Computed values

- Ca2CoRh2Ir2B4 (Fmmm): DFT (r2SCAN) reflectivity for light of wavelength 450 nm 45 %, reflectivity for light of wavelength 550 nm 48 %, reflectivity for light of wavelength 633 nm 52 %, reflectivity for light of wavelength 650 nm 52 %
- CsCl-type MgPd: DFT (r2SCAN) reflectivity for light of wavelength 450 nm 53 %, reflectivity for light of wavelength 550 nm 63 %, reflectivity for light of wavelength 633 nm 69 %, reflectivity for light of wavelength 650 nm 70 %
- orthorhombic Ba1 In2 Si2 (Cmcm): DFT (r2SCAN) reflectivity for light of wavelength 450 nm 57 %, reflectivity for light of wavelength 550 nm 53 %, reflectivity for light of wavelength 633 nm 50 %, reflectivity for light of wavelength 650 nm 50 %
- CoTeS (P3m1): r2SCAN+rVV10 reflectivity for light of wavelength 450 nm 47 %, reflectivity for light of wavelength 550 nm 54 %, reflectivity for light of wavelength 633 nm 49 %, reflectivity for light of wavelength 650 nm 48 %
- orthorhombic La5 Sc1 Zn6 (Immm): DFT (r2SCAN) reflectivity for light of wavelength 450 nm 60 %, reflectivity for light of wavelength 550 nm 61 %, reflectivity for light of wavelength 633 nm 59 %, reflectivity for light of wavelength 650 nm 58 %
- tetragonal In1 Nb3 (P4/mmm): DFT (r2SCAN) reflectivity for light of wavelength 450 nm 53 %, reflectivity for light of wavelength 550 nm 61 %, reflectivity for light of wavelength 633 nm 61 %, reflectivity for light of wavelength 650 nm 61 %
- orthorhombic Au1 Ba1 Ga2 Si1 (Imm2): DFT (r2SCAN) reflectivity for light of wavelength 450 nm 55 %, reflectivity for light of wavelength 550 nm 56 %, reflectivity for light of wavelength 633 nm 55 %, reflectivity for light of wavelength 650 nm 55 %
- tetragonal Ca2 Mg1 (P4/mmm): DFT (r2SCAN) reflectivity for light of wavelength 450 nm 54 %, reflectivity for light of wavelength 550 nm 54 %, reflectivity for light of wavelength 633 nm 71 %, reflectivity for light of wavelength 650 nm 73 %
- rhombohedral Ga2 Pd3 (R-3m): DFT (r2SCAN) reflectivity for light of wavelength 450 nm 42 %, reflectivity for light of wavelength 550 nm 57 %, reflectivity for light of wavelength 633 nm 65 %, reflectivity for light of wavelength 650 nm 66 %
- FeNi2Rh (I4/mmm): DFT (r2SCAN) reflectivity for light of wavelength 450 nm 68 %, reflectivity for light of wavelength 550 nm 66 %, reflectivity for light of wavelength 633 nm 66 %, reflectivity for light of wavelength 650 nm 66 %
- tetragonal Al3 Cu1 Pt4 (I4/mmm): DFT (r2SCAN) reflectivity for light of wavelength 450 nm 49 %, reflectivity for light of wavelength 550 nm 50 %, reflectivity for light of wavelength 633 nm 57 %, reflectivity for light of wavelength 650 nm 57 %
- tetragonal Mg2 Sc1 Zn3 (P4/mmm): DFT (r2SCAN) reflectivity for light of wavelength 450 nm 60 %, reflectivity for light of wavelength 550 nm 63 %, reflectivity for light of wavelength 633 nm 64 %, reflectivity for light of wavelength 650 nm 66 %